Calculated properties

Formula, Symmetry, Case, Method, Remark, Result
Pt7Nb2, "C2/m, No. 12", -, r2SCAN, -, cell volume per atom 16 Å^3/atom
Bi2CaGeO6, "R3, No. 146", -, PBEsol, -, heat of formation -1.8 eV/atom
Ag2CoSb8, "P-1, No. 2", constrained to the CoNi2Sb8 lattice, PBEsol, -, average nearest-neighbor distance ⟨d_NN⟩ 2.542 angstrom; mean distance d_avg of the 7 nearest atoms from the Ag site 2.801 angstrom
PuGe, "Pnma, No. 62", biaxially strained by +1% in the (100) plane, HSE12, -, net magnetic moment μ 2.9 μ_B/atom
ZnSn3Te4, "R-3m, No. 166", -, r²SCAN+SOC, -, D(E) averaged from about 0.2 eV below to about 0.2 eV above E_F 0.147 states/eV per atom
OsMnBaO6, "P312, No. 149", biaxially strained by -4.5% in the (0001) plane, HSEsol, -, maximum site-projected spin moment 2.817 μB
Ba2MnPtN, P4/mmm, at 4 GPa, HSE06, "doubtful: differences from other cells or methods may come from unequal k-meshes, smearings or other settings", maximum site-projected spin moment 3.528 μB
ReOF4, C2/c, -, BEEF-vdW, -, heat of formation -2.1 eV/atom
AlNi6Fe5, "Immm, No. 71", -, EAM (force field), without LO-TO splitting, highest-frequency Γ mode without LO–TO splitting 318 cm-1
MgZn5Se2Te4, P3m1, +1.5% uniaxial strain along [1-100], r2SCAN, -, cell volume per atom 28 Å^3/atom
PbMoTiC, "P63mc, No. 186", -, HISS, -, calculated band-gap energy 0.0 eV
CoRh5, "P-3m1, No. 164", -, rVV10, -, elastic stiffness constant C13 118.3 GPa; elastic stiffness constant C33 446.3 GPa; elastic stiffness constant C44 114.0 GPa; maximum site-projected spin moment 1.797 μB; orbital moment m_orb of the most strongly magnetic element 0.110 μB; isotropic Poisson ratio (VRH) 0.259
GaTi5, "Cmmm, No. 65", -, HSE06, without LO-TO splitting, highest-frequency Γ mode without LO–TO splitting 275 cm-1
GdOCl, "P4/nmm, No. 129", -1.5% uniaxial deformation along [001], PBEsol, -, average strain perpendicular to the loading direction 0.460 %
Mg3STe2, "P3m1, No. 156", -, GAM, -, m_e* 0.25 m_0
GaHg2PtGd4, "Pmmm, No. 47", -0.75% uniaxial deformation along [010], r2SCAN, -, net magnetic moment μ 3.7 μ_B/atom
Mo2W2SeTe7, "P3m1, No. 156", "uniaxial strain ∥ [1-100]: +2%, transverse dimensions constant", r²SCAN+rVV10, -, "calculated direct gap E_g,dir 0.487 eV"
In3ZnCo4, "P4/mmm, No. 123", -, HSE06, -, D(E) averaged from about 0.2 eV below to about 0.2 eV above E_F 0.215 states/eV per atom; modulus of rigidity (Hill average) 85.42 GPa; Young's modulus (Voigt–Reuss–Hill average) 216.8 GPa; elastic stiffness constant C11 246.0 GPa; elastic stiffness constant C12 113.5 GPa; elastic stiffness constant C13 109.2 GPa
LiO2Br, "P42/ncm, No. 138", -, HSE06+D3(BJ), -, calculated band-gap energy 2.9 eV
Pd2ZrMg, "Cmmm, No. 65", -, PBEsol, -, cell volume per atom 17 Å^3/atom
PuFe2Si2, I4/mmm, -, r2SCAN, not the ground state; doubtful: it relaxed to a cell whose proportions differ from the given one's by over 8%, cell volume per atom 16 Å^3/atom
Pb3CoLa5, "P63/mcm, No. 193", -, PBE, -, cell volume per atom 32 Å^3/atom
Ga2Co4TaSc, "P-6m2, No. 187", -, N12, -, net magnetic moment μ 0.1 μ_B/atom
CuRbSe, "P63/mmc, No. 194", -, r2SCAN, -, cell volume per atom 26 Å^3/atom